With HSE06, we obtain for LiPbZnTaO6 [R3] a calculated lowest direct bandgap of 3.60 eV and a calculated band gap with SOC of 3.48 eV.

Calculations on NiRhBi4 [P2/m] with r²SCAN+rVV10 yield a heat of formation of -0.10 eV atom⁻¹.

With RPBE, we obtain for the Mg2TiB4 (0001) surface [R-3m] (slab: large) a ΔE_Cl (RPBE) of -1.78 eV, a ΔE_ads(OH) at the RPBE level of -1.73 eV and a RPBE adsorption energy difference ΔE_Cl − ΔE_OH of -0.05 eV.

With r²SCAN, we obtain for Mn2AlSiAs4 [I-4] a compression modulus of 68 GPa.

With r²SCAN, we obtain for LiSr3AlAs2Se2 [P2/m] a heat of formation of -1.63 eV atom⁻¹.

Calculations on La3Si2 [R-3] with r²SCAN yield a heat of formation of -0.66 eV atom⁻¹.

With r²SCAN, we obtain for Ni6Ga2O7 [Fm-3m] a heat of formation of -0.95 eV atom⁻¹.

With r²SCAN+U+rVV10, we obtain for Cu2NiO4 [C2/c] a volume of 9.6 Å^3/atom.

Calculations on MoB6O12 [R-3] with r²SCAN+rVV10 yield a ρ of 2.48 g/cm^3, a formation energy with respect to competing phases of 103 meV atom⁻¹ and an E_coh of 6.48 eV atom⁻¹.

Calculations on BaZnS2 [Pnma] with r²SCAN yield a total magnetic moment per atom of 0.00 μ_B/atom.

Calculations on Ag16Cd7PdSi8Se24S8 [Cm] with HSEsol yield a heat of formation of -0.45 eV atom⁻¹.

With r²SCAN, we obtain for the Pb3Hf2O10 (3 1 0) surface [Pbcn] a surface formation energy of 1.23 J m⁻².

With r²SCAN+rVV10, we obtain for half-Heusler LiMgSb a ρ of 3.52 g/cm^3, a formation energy with respect to competing phases of -87 meV atom⁻¹ and an E_coh of 2.76 eV atom⁻¹.

With r²SCAN, we obtain for the BaCaBe4N4 (0 0 1) surface [P4/nbm] a surface formation energy of 0.88 J m⁻².

With HSE06, we obtain for bixbyite Lu2O3 a calculated lowest direct bandgap of 5.36 eV. Measurements on Lu2O3 (Ia-3) find a band gap of 5.8 eV (cubic).

With r²SCAN, we obtain for the thiospinel CuRh2S4 (3 1 1) surface a surface formation energy of 0.93 J m⁻².

Calculations on Ge3AsTe6 [P21/m] with r²SCAN+D4 yield a volume of 29.2 Å^3/atom.

With the study of a defect (r²SCAN, along one configuration coordinate), we obtain for a Na_{Ca} center in K3Ca12Bi4Se3Br9 [R32] a defect electron-phonon coupling strength (Huang-Rhys S) of 18.6 and a room-temperature linewidth of the acceptor emission band of 0.37 eV.

With r²SCAN, we obtain for LiAg3PbTiO6 [C2] an elastic shear modulus of 28 GPa and a modulus of elasticity in tension of 76 GPa.

Calculations on CaRhAl [Pnma] with r²SCAN yield a compression modulus of 83 GPa.

With r²SCAN, we obtain for Ti2TaNbC4 [P63mc] a ρ of 8.02 g/cm^3, a formation energy with respect to competing phases of 93 meV atom⁻¹, an E_coh of 7.56 eV atom⁻¹ and a density of states at the Fermi level of 0.34 per eV per atom.

Calculations on NdAuTe [P4/nmm] with r²SCAN+rVV10 yield a volume of 27.3 Å^3/atom.

With RPBE, we obtain for the Sc2HfTiIr4 (1 0 4) surface [P4/mmm] a ΔE_ads(CO) at the RPBE level of -1.69 eV.

Calculations on Ba35MgO36 [P3m1] with r²SCAN0 yield a calculated bandgap of 4.91 eV.

Calculations on the ZnV2O6 (0 1 0) surface [Ccce] with r²SCAN+rVV10 yield an ionization energy (IE) calculated with a semilocal XC functional of 8.90 eV and an electron affinity Eea calculated with a semilocal XC functional of 7.25 eV.

With r²SCAN+U, we obtain for La6Zn4O13 [Ima2] a heat of formation of -2.96 eV atom⁻¹.

With RPBE, we obtain for the Fe5Co9NiSi5 (0 1 0) surface [Pmn21] a ΔE_O (RPBE) of -0.07 eV.

With HSE06, we obtain for In4As3P [P-43m] a calculated lowest direct bandgap of 0.65 eV.

With r²SCAN, we obtain for Ac2Mo3S12 [C2/c] a ρ of 4.02 g/cm^3, a formation energy with respect to competing phases of 277 meV atom⁻¹ and an E_coh of 4.50 eV atom⁻¹.

With r²SCAN, we obtain for CoNiSb [F-43m] (elements: metals) a lowest antisite pair formation energy of 0.24 eV.

With r²SCAN, we obtain for Hf7AgB12Bi [P3m1] a heat of formation of -0.90 eV atom⁻¹.

Calculations on Cs2Li2SeS [Pmma] with HSEsol yield a volume of 26.5 Å^3/atom.